Computed values

NaLi2Fe3O6 (C2/m) by DFT-PBEsol (remark: doubtful) => E_f -1.5 eV/atom
YNi2Ge (R-3m) by DFT (r2SCAN) => product of resistivity and electron mean free path in the ab plane 7.793 10⁻¹⁶ Ω m², ρ_0 × λ (∥ c) 18.42 10⁻¹⁶ Ω m²